Computed values

Calculations on cubic zinc-blende AlN with 4.17% of the cations substituted by Ca and 4.17% by Zr (stress-free, one quasi-random Al44Ca2Zr2N48 cell) with r²SCAN (remark: not checked against measurements) yield an energy difference from the wurtzite phase, E − E_wurtzite of 73.0 meV per formula unit.